At the DFT (r2SCAN) level, the (110) surface of CaAl4O7 in C2/c (ending in O over Al) shows a filled surface states above valence top of 0.68 eV, an empty surface states below conduction bottom of 0.58 eV and a tensile surface stress averaged over directions of -0.2 N/m.

According to hybrid DFT (HSE06), the (10-12) facet of 2H-NiSrO3 (terminated by 2 O, with SrO beneath, from the bulk band edges) has an electron affinity of 4.41 eV.

At the hybrid DFT (HSE06) level, the (001) surface of BaSe3 in P-421m (ending in 2 Se over Se, from the bulk band edges) shows an ionization energy of 6.46 eV.

According to r2SCAN with HSE06 band edges, S-site N (N_S) in CuY3GeS7 in P6_3 (Wyckoff 2b, x = 1/3, y = 2/3, z = 0.79, at the chemical potential limit most favourable to the defect) (remark: further charges may be stable) has a formation energy with Fermi level in mid gap of 2.23 eV.